Computed values

compound  symmetry  system  method  remark  effective defect formation energy in the stoichiometric compound at low temperature [eV]
cubic Al2Y  Fd-3m, cubic  one excess Y atom, kick-out configuration on an Al site  PBEsol + dilute-defect thermodynamics  not checked against measurements  4.83